First-principles data

According to rev-vdW-DF2, the band of the O-H stretch of weakly hydrogen-bonded OH bonded to Si (one mode per cell) at the reacting site before the step O-H* + (O)2MoCl3* → (O)3MoCl2* + HCl (earlier: MoCl5 binds at O-H and loses Cl as HCl, then the grafted group loses Cl as HCl to another O-H) on a-SiO2 surface at a coverage of 4.1 OH/nm² (1.5 nm² surface cell) (remark: not checked against measurements; one small patch, and a learned potential made the glass) has an infrared intensity (per cell, field normal to the surface) of 50 km/mol.

According to PBEsol, the band of the bend of OH bonded to Hf and In (the lower in wavenumber of 2 such; one mode per cell) at the reacting site before the step O-H* + O-HfCl3* → (O)2HfCl2* + HCl (earlier: HfCl4 binds at O-H and loses Cl as HCl) on amorphous InGaZnO4 with 6.9 OH per nm² (1.2 nm² cell) (remark: not checked against measurements; one small patch, and a learned potential made the glass) has an infrared intensity (per cell, field normal to the surface) of 41 km/mol.

According to rev-vdW-DF2, the band of the wag of GeH2 bonded to two Ge (one mode per cell) at the reacting site after the step Ge2H6(g) → Ge2H5* + H* (at the two atoms of one dimer (bare Ge and bare Ge)) on bare Si(001)-2×1 (2.4 nm² surface cell) (remark: not checked against measurements; the product may have lower forms) has an infrared intensity (per cell, field normal to the surface) of 5.1 km/mol.

At the PBEsol level, the band of the antisymmetric N-H stretch of hydrogen-bonded NH2 bonded to Si (one mode per cell) at the reacting site after the step N-H* + SiMe3(NMe2) → N-SiMe3* + HNMe2 on a-Si3N4 with NH2 and NH surface densities of 4.3 and 4.3 nm⁻² (1.2 nm² surface cell) (remark: not checked against measurements; one small patch, and a learned potential made the glass; the product may have lower forms; rough, from few k-points) shows an infrared intensity (per cell, summed over both in-plane directions) of 54 km/mol.